r²SCAN ΔSCF on r²SCAN+rVV10 geometries run on clean Ru(0001), C atom (in C5H5Co; bonded to H, 2 C and Co; one of 5 alike) of the adsorbed product of the step Co(C5H5)(CO)* → Co(C5H5)* + CO* (earlier: CoCp(CO)2 dissociates at its bond to CO), coverage 0.99 per nm² (remark: not checked against measurements; not fully relaxed in its magnetic state; may be in another magnetic state; the product may have lower forms) finished: initial-state part of the C 1s shift (relative to C bonded to H, 2 C and Co in gaseous CoCp(CO)2, after adding the adsorbate-free surface's work function) = 0.55 eV